First-principles data

- Y3ZrO (Pm-3m), (111) surface: r²SCAN surface energy σ 1.23 J m⁻²
- YScZrB6 (P6mm), (11-26)-oriented surface: r²SCAN surface energy σ 2.60 J m⁻²
- Nd3Bi2O2 (I4/mmm), (103) surface: r2SCAN+rVV10 (remark: perhaps lowered by a distortion) surface energy σ 0.88 J m⁻²
- La2AlO4 (I4/mmm), (1 1 2)-oriented surface: r²SCAN surface energy σ 0.92 J m⁻²
- FrPbAt3 (R-3c), (01-18)-oriented surface: r2SCAN+rVV10 surface energy σ 0.22 J m⁻²
- Ba4Bi2Te (I-42d), (1 0 3)-oriented surface: r2SCAN+rVV10 (remark: may be polar) surface energy σ 0.65 J m⁻²
- CaSnTe2 (C2/c), (221) surface: r2SCAN+rVV10 surface energy σ 0.36 J m⁻²
- Fe2Rh (I4/mmm), (1 0 1)-oriented surface: r²SCAN surface energy σ 2.51 J m⁻²
- ordered RbIn0.5Al0.5Sn2 (P21), (1 0 1)-oriented surface: r²SCAN surface energy σ 0.38 J m⁻²
- Ti3Al7C2 (P-3m1), (0001)-oriented surface: r²SCAN surface energy σ 0.96 J m⁻²
- MgHgSn2As4 (I-4), (103) surface: r2SCAN+rVV10 surface energy σ 0.72 J m⁻²
- ordered RuIn0.5Ga2Al0.5 (Pnnm), (0 0 1)-oriented surface: r²SCAN (remark: may be polar) surface energy σ 1.47 J m⁻²
- HfNb4Mo (P-3m1), (01-12)-oriented surface: r²SCAN surface energy σ 2.18 J m⁻²
- LiGa2Ge2 (I-42d), (1 1 2)-oriented surface: r²SCAN surface energy σ 0.56 J m⁻²
- ordered Mg0.5Hg0.25Cd0.25S (I-42m), (1 1 0)-oriented surface: r²SCAN surface energy σ 0.51 J m⁻²
- RbNb3O8 (P21/m), (1 0 0)-oriented surface: r²SCAN surface energy σ 0.12 J m⁻²